DFT results

crystal & space group & functional & remark & highest zone-center phonon [cm-1] \\
\hline
Si3Se4 & Pbam, orthorhombic & PET-MAD-S 1.6 (machine-learned potential) & without LO-TO splitting & 386 \\
Na2HgSiS4 & I-42m, tetragonal & HSE06 & without LO-TO splitting & 534 \\
ordered In0.5Al0.5Te & I4/mcm, tetragonal & SG4 & without LO-TO splitting & 327 \\
intermetallic HfMnRu2 & P4/mmm, tetragonal & r2SCAN & without LO-TO splitting & 237 \\